According to r²SCAN with semicore states, an O atom (bonded to 4 In at 2.14 to 2.27 Å) in a-InGaZnO$_{4}$ cooled at a rate of 3 × 10¹² K/s (melt-quench model no. 1, without defects) (remark: such values missed their lab check; a learned potential made the glass; the sign means little, as η is near 1) has a quadrupole coupling C_Q of ¹⁷O of -2.51 MHz.